Boltzmann equation in r2SCAN+U gives Zn3Mo2O9 (space group P21/m) a mean relative phonon linewidth at 300 K (BTE, r2SCAN+U) of 9.40 %.

Boltzmann equation in r2SCAN+U, with Ni's mass set to 24.3 predicts that Mg3NiO4 (space group Pm-3m) (temperature: 300, mass of: Ni, mass: 24.3) has a mean relative phonon linewidth at 300 K (BTE, r2SCAN+U, one element's mass changed) of 0.60 %, an off-diagonal fraction of the phonon thermal conductivity at 300 K in an r2SCAN+U BTE calculation with the mass of one atomic species changed of 2.00 %, a four-phonon scattering fraction for heat-carrying phonons at 300 K (BTE, r2SCAN+U, one element's mass changed) of 9.0 % and a phonon mean free path at 50% cumulative lattice thermal conductivity at 300 K (BTE, r2SCAN+U, one element's mass changed) of 70.6 nm.

r²SCAN gives the (100) surface plane of Sr4V4O11 (space group Pm) an E_surf of 1.09 J/m².

r²SCAN gives the (111) surface of Pd2InAs (space group P21/c) a WF of 4.65 eV.

ensemble Monte Carlo (on r2SCAN's valleys corrected by HSE06) gives MgHg2Se2S (space group Cmc21) a mean electron velocity over the first 50 nm of travel (E = 100 kV/cm) of 3.29 10⁷ cm/s and an electron drift velocity at 100 kV/cm of 0.96 10⁷ cm/s.

r²SCAN predicts that BiRu2O7 (space group I212121) has an enthalpy of formation of -0.98 eV per atom.

Boltzmann equation in r2SCAN gives CaSiO3 (space group P21/c) a fraction of the phonon thermal conductivity carried by interband tunneling at 300 K (r2SCAN BTE) of 32.32 %, a ratio of the largest to the smallest principal lattice thermal conductivity at 300 K calculated with r2SCAN of 1.3, a smallest principal value of the lattice thermal conductivity tensor at 300 K calculated with the r²SCAN functional of 1.75 W/(m K), a mode-averaged phonon linewidth normalized by frequency at 300 K with the r2SCAN meta-GGA of 2.7 % and an orientation-averaged phonon thermal conductivity at 300 K from r²SCAN Boltzmann transport calculations of 2.05 W/(m K). As measured, CaSiO3 (wollastonite, P-1) has a thermal conductivity of 2.5 W/(m K).

Boltzmann equation in r2SCAN predicts that CeHf3O8 (space group P1) has a fraction of the phonon thermal conductivity carried by interband tunneling at 300 K (r2SCAN BTE) of 9.30 %, a κph anisotropy ratio (max/min, 300 K, r2SCAN-BTE) of 1.23, a smallest eigenvalue of the κL tensor at 300 K (r2SCAN-BTE) of 4.50 W/(m K), a mode-averaged phonon linewidth normalized by frequency at 300 K with the r2SCAN meta-GGA of 2.5 % and an orientation-averaged phonon thermal conductivity at 300 K from r²SCAN Boltzmann transport calculations of 5.05 W/(m K).